Computed values

According to r2SCAN, an O atom (bonded to 3 In and 1 Zn; 2.91 Å from the defect) at interstitial H (charge +1; as a hydroxyl; nearest metals Zn at 2.4 Å, Zn at 2.4 Å, In at 2.7 Å, In at 2.9 Å and Ga at 3.0 Å) in amorphous oxide with a metal composition of In:Ga:Zn = 3:1:1 (remark: such values missed their lab check; a learned potential made the glass) has a ¹⁷O quadrupole coupling C_Q (eQV_zz/h) of -0.98 MHz and a quadrupolar asymmetry parameter ηQ of 0.43. At the r2SCAN with semicore states level, an O atom (bonded to 4 In at 2.20 to 2.23 Å) in amorphous oxide with a metal composition of In:Ga:Zn = 3:2:1 (defect-free, quenched sample 8) (remark: such values missed their lab check; a learned potential made the glass) shows a ¹⁷O quadrupole coupling C_Q (eQV_zz/h) of -1.95 MHz. At the r2SCAN level, an O atom (bonded to 1 In and 2 Zn; 3.43 Å from the defect) at interstitial H (charge -1; as a hydroxyl; nearest metals Zn at 2.5 Å, Zn at 2.7 Å, In at 2.7 Å, In at 3.0 Å and In at 3.0 Å) in amorphous In-Zn oxide (In:Zn = 2:1) (remark: such values missed their lab check; a learned potential made the glass; the structure isn't a minimum in HSE06; it may ionize in a larger cell; metals trap two of the electrons, and in HSE06 such forms are almost never as stable as charge +1; includes a lasting rearrangement of the glass) shows a ¹⁷O quadrupole coupling C_Q (eQV_zz/h) of -1.85 MHz and a quadrupolar asymmetry parameter ηQ of 0.24. At the LAK on r2SCAN geometries level, an O atom (of a hydroxyl; neighbours Ga at 1.83 Å (which has 4 O), In at 2.19 Å (6 O); H at 0.974 Å; 0.97 Å from the defect) at interstitial H (charge -1; as a hydroxyl; nearest metals Ga at 2.5 Å, In at 2.7 Å, Ga at 2.8 Å, Ga at 3.0 Å and In at 3.1 Å) in amorphous In-Ga-O with In:Ga = 1:2 (remark: such values missed their lab check; a learned potential made the glass; metals trap two of the electrons, and in HSE06 such forms are almost never as stable as charge +1; the sign means little, as η is near 1) shows a ¹⁷O quadrupole coupling C_Q (eQV_zz/h) of -6.81 MHz and a quadrupolar asymmetry parameter ηQ of 0.82.